Simulation summary

ωB97X-D3(BJ) predicts that the gas-phase reaction CoCp2 + SiF(OSiH3)3 → CoCpF + Si(OSiH3)3(cyclo[CHCHCHCHCH]) (second reactant: a molecular model of a fluoride; surface modeled: silica) has an entropy change of the reaction at 298 K and 1 bar of 36.9 J/(mol K) and a ΔZPE_rxn of -2.0 kJ mol⁻¹.
rev-vdW-DF2 predicts that the reaction AlI3* → AlI2* + I* on Al-terminated θ-CuAl2(001) precovered with 2.2 Me-amd per nm² (1.83 nm² cell, Me-amd: N,N'-dimethylacetamidinate) (remark: this method missed its lab check on clean surfaces' barriers; the layer has a lower arrangement that the search missed; the layer rearranges into a higher form than its reference, and a lower one may exist; the clean surface's value is doubtful; the clean surface's cell may differ in width) has a transition-state destabilization relative to the clean surface, both energies referenced to the gas (positive = less stable) of -0.06 eV.
PBEsol on HSE06 geometries gives a fluorine-on-oxygen substitution paired with an aluminum-on-zirconium substitution in ordered Hf$_{0.5}$Zr$_{0.5}$O$_2$ (space group Pc, #7) (polar orthorhombic phase, Hf and Zr in alternate (001) planes, charge -1, spin 1/2, on the O site with 1 Hf and 2 Zr at a mean 2.11 Å, about C1 symmetry, nucleus: Al with 5 O at 1.90 to 1.98 Å and 1 F at 1.93 Å, part of the defect, 3.95 Å from the atom with the most spin) (remark: the isotropic part lacks core polarization) an a$_{iso}$(²⁷Al) of -0.28 MHz and a ²⁷Al dipolar hyperfine coupling b (A$_∥$ = a$_{iso}$ + 2b) of -0.27 MHz.
r2SCAN+rVV10 predicts that a free-standing (011) slab of polar orthorhombic (Pca21) ZrO$_2$ with 8 cation layers (polarization along c, NH substituted for O on both surfaces, 1 per surface per 38 Å² cell) (remark: not checked against measurements) has a ΔE$_{bulk}$ of the parent phase relative to the m-phase (P21/c) of 34.8 meV per cation.
DFT (r2SCAN) predicts that an O atom (bonded to 1 In and 2 Ga; 3.23 Å from the defect) at interstitial H (charge -1; as a hydroxyl; nearest metals Ga at 2.3 Å, Ga at 2.3 Å, Zn at 2.8 Å, Zn at 3.0 Å and In at 3.0 Å) in amorphous In-Ga-Zn oxide (In:Ga:Zn = 1:2:1) (remark: such values missed their lab check; a learned potential made the glass; metals trap two of the electrons, and in HSE06 such forms are almost never as stable as charge +1; includes a lasting rearrangement of the glass) has a ¹⁷O quadrupole coupling constant (C_Q) of 4.52 MHz and an electric field gradient asymmetry parameter of 0.78.
harmonic transition-state theory on RPBE//rev-vdW-DF2 predicts that the reaction Ru(cod)(CO)3* + O* → Ru(cyclo[CCH2CH2CHCHCH2CH2CH])(CO)3* + OH* on Ru(0001) (cod: 1,5-cyclooctadiene) (remark: a ligand is bound by another atom than usual; an adsorbate's ring lies on the surface, and has nearly left its metal; only an estimate, as no saddle converged) has a log₁₀(k_−1/s⁻¹), reverse step, per site with θ = 1 for each reacting adsorbate, T = 300 °C of 0.9.
HSE06 ΔSCF on r2SCAN+rVV10 geometries predicts that an N atom (in C9H17N2Zr; bonded to 2 C and Zr; N-C 1.45 Å, N-Zr 2.10 Å) of the adsorbed product of the step O-H* + ZrCp(NMe2)3 → O-Zr(C5H5)(NMe2)2* + HNMe2 on hydroxylated ($\bar{1}$11) surface of monoclinic HfO$_2$ (2.3 terminal OH/nm², 2.3 bridging OH/nm², 2.3 H$_2$O/nm²) (surface coverage 0.76 nm⁻²) (remark: not checked against measurements; the product may have lower forms) has a ΔE$_B$(N 1s) referenced to the mean of 3 N atoms bonded to 2 C and Zr in gas-phase CpZr(NMe2)3 of -0.81 eV.
DFT (PBEsol) gives the band of the symmetric Si-C stretch of CH3 bonded to Si (one mode per cell) at the reacting site after the step Hf-O-H* + SiMe3(NMe2) → Hf-O-SiMe3* + HNMe2 (earlier: HfCl4 binds at O-H and loses Cl as HCl, then H2O replaces the grafted group's Cl with OH, releasing HCl (three times)) on (101)-oriented alpha-cristobalite SiO$_2$ with 4.9 Q3 Si-OH surface sites per nm² (cell covering 1.6 square nanometres) (remark: such values missed their lab check in r2SCAN+rVV10; another conformer than in r2SCAN+rVV10; the product may have lower forms) a harmonic wavenumber of 621 cm^-1.
LAK on r2SCAN geometries predicts that a Zn atom (bonded to 4 O at 1.94 to 2.07 Å) in amorphous In-Zn oxide (In:Zn = 1:2) (defect-free, quenched sample 7) (remark: such values missed their lab check; a learned potential made the glass) has a nuclear quadrupole coupling constant C_Q of ⁶⁷Zn of 12.8 MHz.
HSE06 on r2SCAN geometries predicts that a Zn atom (bonded to 4 O; 3.84 Å from the defect) at interstitial H (charge -1; as a hydroxyl; nearest metals Zn at 2.2 Å, Zn at 2.4 Å, Zn at 2.5 Å, Zn at 2.6 Å and Zn at 2.7 Å) in a-GaZnO (Ga:Zn = 1:2) (remark: such values missed their lab check; a learned potential made the glass; metals trap two of the electrons, and in HSE06 such forms are almost never as stable as charge +1; includes a lasting rearrangement of the glass) has a nuclear quadrupole coupling constant C_Q of ⁶⁷Zn of 28.3 MHz.
DD-PBE0 on HSE06 geometries gives a chromium-on-gallium substitution in gallium arsenide (charge 0, spin 3/2, about C3v symmetry, nucleus: As with 3 Ga at 2.44 to 2.47 Å and 1 Cr at 2.46 Å, 2.46 Å from the atom with the most spin, mean of 3 alike) an arsenic-75 quadrupolar coupling constant C$_Q$ of -46.4 MHz and a net unpaired spin inside the atomic Voronoi polyhedron of -0.106 electrons.
rev-vdW-DF2 gives the band of the rock of CH3 bonded to three Mo (the higher in wavenumber of 2 such; one mode per cell) at the reacting site after the step AlMe2(OiPr) → AlMe(OiPr)* + Me* on bare Mo(110) (1.1 nm² cell) (remark: not checked against measurements; the product may have lower forms) an I$_{IR}$ per cell (E ⊥ surface) of 0.0 km/mol.
RPBE//rev-vdW-DF2 predicts that COOH adsorbed on Ir(211) precovered with 1.6 (MeCp) per nm² (1.82 nm² cell) (remark: the same calculation in rev-vdW-DF2 missed its lab check on clean surfaces; the clean surface's cell may differ in width) has an adsorption energy relative to that on the clean surface (positive = destabilized) of 0.08 eV.
PBE0-D3(BJ)//ωB97X-D3(BJ) predicts that the gas-phase dissociative ionization e⁻ + YCp2Br → YCpBr⁺ + Cp + 2 e⁻ (remark: not checked against measurements) has a 0 K thermochemical threshold energy of 10.02 eV.
r2SCAN+rVV10 predicts that wurtzite AlN with 16.7% Zn and 16.7% Si on the cation sublattice ((0001) film biaxially strained by 0%, one Al$_{32}$Zn$_8$Si$_8$N$_{48}$ SQS, P reversal in 48 f.u., lowest path found, path unconstrained) (remark: not checked against measurements) has a polarization reversal barrier of 93.0 meV per formula unit.
hybrid DFT (HSE06) predicts that a missing carbon atom paired with silicon on the carbon site in 4H-silicon carbide (at the h site of C and the k site of C, spin moment 0 μB in charge state 0 and 1 μB in charge state -1) (remark: such values missed their lab check) has a PL band width W(0 K) for hole capture by the -1 state of 0.39 eV.
RPBE gives a Si dangling bond (backed by three C) near the interface of nitrided SiO2 on the polar faces of 4H-SiC (0.7 Å into the 4H-SiC from interface 1, the Si face, (0001), of 4H-SiC against nitrided SiO2, total charge 0, reaction: Si• + H2S → Si-SH + H) (remark: one path at one site in one model; the bonds that change differ from those named; the end was held apart, and is no minimum; not checked against measurements) a reaction energy of 0.38 eV.
HSE06//r2SCAN+rVV10 gives the reaction HCl(g) → HCl(surface, split or whole) on Si(111), with one H on each top Si atom, after adsorbing 3.5 HCl per nm² (1.15 nm² cell) (remark: r2SCAN+rVV10 missed its lab check on metals; a rebuilt layer, which a real surface needn't reach) a mean energy change of the reaction on going from 2.6 nm⁻² to this coverage of -0.64 eV.
TASK predicts that an N vacancy with added 2 H near the interface of Si3N4 on the polar faces of GaN (1.4 Å into the GaN from interface 1, the Ga face, (0001), of GaN against Si3N4) (remark: one site in one model; shallow levels aren't counted; the passivant doesn't stay bonded at the defect; its depth differs with its charge) has a thermodynamically stable charge state for E$_F$ at the GaN valence band maximum of 3 e and a lowest-energy charge state with the Fermi level at the GaN CBM of -1 e.
ωB97M-V/C-PCM//B3LYP-D4 predicts that H$_3$PO$_4$-mediated Si–N bond cleavage in the Si(NH$_2$)$_2$(OH)-NHSiH$_3$ cluster model of SiN_x in water (4 extra explicit H2O, [etchant] = 1 M, associative pathway) (remark: this method missed its lab check; probably overstates the barrier, as another protonated group would leave first; ωB97M-V's Si-N barriers are far below those from measured etch rates) has a maximum Gibbs energy rise from the reactants or any minimum to a later transition state at 25 °C of 35.7 kJ mol⁻¹ and a base-10 logarithm of the per-bond Eyring rate in s⁻¹ at 25 °C and an etchant concentration of 1 mol L⁻¹ of 6.5.
BEEF-vdW on rev-vdW-DF2 geometries predicts that an ordered monolayer of the alcohol C18H38O (R-OH → RO* + H*, R = octadecyl, H* on a surface anion) on bare rutile GeO$_2$(110) (grafting density 3.74 molecules/nm², 2 per simulation cell) (remark: not checked against measurements; sensitive to the slab's thickness; protons moved, so the layer isn't quite the equation's product) has an energy of reaction per attached molecule starting from the unfunctionalised substrate and the gas (negative if downhill) of -2.31 eV.
hybrid DFT (HSE06) gives a missing gallium atom paired with a nitrogen-on-phosphorus substitution in gallium phosphide (minimum-energy configuration at every charge state) (remark: it may have changed its form; not checked against measurements) a change in defect formation energy at -2% biaxial strain in the (001) plane, most favorable orientation, charge state -2, Fermi level at the VBM of -598 meV.
RPBE//r2SCAN+rVV10 gives the removal of one surface atom as LaF3(g) on HF/hexagonal La$_2$O$_3$(0001) at 5.8 HF nm⁻², from the clean surface (simulation cell with a 1.20 nm² cross-section parallel to the surface) (remark: not checked against measurements; a rebuilt layer, which a real surface needn't reach; an upper bound) a lowest removal energy found among the sites, with any ligands supplied by the surface of 4.89 eV.
HSE06 (partly with r2SCAN force constants) + T-matrix and Boltzmann transport gives a molybdenum-on-gallium substitution in β-gallium(III) oxide (space group C2/m, #12) (Ga(tetrahedral) site, defect charge +1, total spin moment 2 μ$_B$, carrier scattering neglected, n$_d$ = 1e20 cm⁻³, isotropic average) (remark: the same calculation in r2SCAN missed its lab check on dopants that give free carriers; the defect's scattering is probably a little low; leaves out scattering by the defect's spin or reorientation) a κ$_{lat}$ at room temperature with the defect modeled as a pure force-constant perturbation of 12.1 W/(m·K).